[GGA-PBE] (100) AgCuIn₄ surface (I422), 10.3 Å thick film: work function = 3.87 eV